Simulation summary

formula	space group	theory	magnetic moment [μ_B/atom]
Ca₅Sb₂Te₃Cl₁₀	No. 164	r²SCAN+rVV10	0.00
Na₂Mn₃Cl₈	No. 166	r2SCAN	0.38
CsGeCl₃ (cesium germanium trichloride)	No. 40	HSEsol	0.00
BaPdS₂	No. 63	optB86b-vdW	0.00